| crystal | space group | case | method | remark | result | lab value |
|---|---|---|---|---|---|---|
| MgHfBi | P4/nmm | - | PBE | - | atomic volume 24.4 Å³ per atom | - |
| LaCuOS | P4/nmm | - | PBE | - | density 6.08 g/cm3; E$_{compound}$ − E$_{competing}$ phases -12 meV atom⁻¹; cohesive energy 5.53 eV per atom | density 6.14 g/cm³ (measured density) |
| Li2NiTeO6 | Fdd2 | - | r²SCAN+U | - | formation energy -1.43 eV per atom | - |
| FeOF | Cm | - | HSE06 | - | maximum atomic magnetic moment μ$_{max}$ 3.91 Bohr magnetons; magnetization 0.00 T; energy change from FM to the most stable non-FM ordering -224 meV per magnetic atom | FeOF (P42/mnm): ordered moment 4.8 μB (for Fe, 4.2 K) |
| MnFe2As3 | P63/mmc | - | r2SCAN | - | net magnetic moment μ 0.00 μB per atom | - |
| YPdZnSi$_{2}$ | I$\bar{4}$m2 | - | r2SCAN | - | density 6.26 g/cm3; cohesive energy 4.58 eV per atom; DOS at the Fermi level 0.191 per eV per atom | - |
| CoVO$_{4}$ | P2/c | no spin | r2SCAN | - | formation energy -1.95 eV per atom | - |
| NaRuBrF$_{5}$ | P$\bar{1}$ | - | r²SCAN+rVV10 | - | maximum atomic magnetic moment μ$_{max}$ 1.51 Bohr magnetons; magnetization 0.00 T; energy change from FM to the most stable non-FM ordering -30.8 meV per magnetic atom | - |
| KAsF$_{4}$ | P2$_{1}$ | - | HSE06 | - | computed band-gap energy 6.29 eV | - |
| LiFe4CrO8 | C2/m | element: Cr | PBEsol+U+V | - | mean U_LR 6.60 eV; metal–ligand Hubbard ⟨V⟩ (LR) 1.14 eV; d-orbital contribution to the valence band maximum from PBEsol+U+V 21 % | - |
| NaLi2YSb2 | P63/mmc | - | HSE06 | - | net magnetic moment μ 0.00 μB per atom | - |
| Tl2ZnSnSe4 | I-42m | - | HSEsol | - | atomic volume 26.4 Å³ per atom | - |
| PbLaO$_{2}$Cl | Cmcm | - | r²SCANh | - | atomic volume 20.1 Å³ per atom | - |
| LiTa$_{3}$N$_{4}$ | Pnnm | - | r2SCAN | - | formation energy -1.37 eV per atom | - |
| NaBiSe$_{2}$ | R$\bar{3}$m | - | r²SCAN+rVV10 | - | density 6.14 g/cm3; E$_{compound}$ − E$_{competing}$ phases -77 meV atom⁻¹; cohesive energy 3.13 eV per atom | NaBiSe2 (NaCl type, disordered cations, Fm-3m): density 6.4 g/cm³ (powder, pycnometer) |
| Ca$_{3}$MnSbF$_{5}$ | P4/nmm | - | r²SCAN+U | - | net magnetic moment μ 0.00 μB per atom | - |
| Rb$_{2}$Tl$_{2}$Al$_{3}$F$_{13}$ | P2/m | - | r²SCAN+rVV10 | - | shear modulus 15.5 GPa; tensile modulus 40.1 GPa | - |
| Nb2Te2ICl5 | P2 | - | r²SCAN+D4 | - | formation energy -1.17 eV per atom | - |
| LuSbO$_{4}$ | I4$_{1}$/a | - | r²SCAN+rVV10 | - | net magnetic moment μ 0.00 μB per atom | - |
| EuBe3Al2O7 | P1 | - | r²SCAN+U, with Eu²⁺ and U = 5 eV | - | r2SCAN+U energy of the lowest unoccupied 4f state 12.5 eV; highest filled 4f level in r2SCAN+U 2.1 eV | - |
| Ba(OH)F·H2O | Pmc21 | - | r²SCAN+rVV10 | - | net magnetic moment μ 0.00 μB per atom | - |
| YCuSi | P6$_{3}$/mmc | - | PBEsol, quasi-harmonic to first order | - | CTE ∥ c at room temperature (PBEsol) 2.4 10⁻⁶/K | - |
| Gd$_{3}$AlO$_{6}$ | Cmc2$_{1}$ | - | PBE | - | computed direct band gap 3.29 eV | - |
| Cs$_{2}$Ca$_{2}$BrCl$_{5}$ | I422 | - | HSE06 | - | computed direct band gap 6.47 eV | - |
| KNaAl$_{2}$S$_{4}$ | P2$_{1}$ | start: r²SCAN | GW (G₀W₀@r²SCAN) | - | computed band-gap energy 5.60 eV | - |
| CaPdIn4 | Cmcm | - | r2SCAN | - | density 7.10 g/cm3; E$_{compound}$ − E$_{competing}$ phases 11 meV atom⁻¹; cohesive energy 3.16 eV per atom; DOS at the Fermi level 0.32 per eV per atom | - |
| B2 ScCu | Pm-3m | - | r²SCAN+rVV10 | - | net magnetic moment μ 0.00 μB per atom | - |
| CsTaN$_{2}$Br$_{6}$ | R3m | - | r²SCAN+rVV10 | - | computed direct band gap 2.25 eV | - |
| Bi2TeI | R-3m | - | rev-vdW-DF2 | - | net magnetic moment μ 0.00 μB per atom | - |
| chalcopyrite CdSnAs2 | I-42d | - | PBE | - | formation energy -0.14 eV per atom | formation enthalpy -60.7 kJ/mol |
| Cs$_{2}$NaSmCl$_{6}$ | Fm$\bar{3}$m | - | HSE06 | 4f levels left out | computed direct band gap 6.38 eV | - |
| LiNiAlGe | F$\bar{4}$3m | - | r2SCAN | - | computed band-gap energy 0.00 eV | - |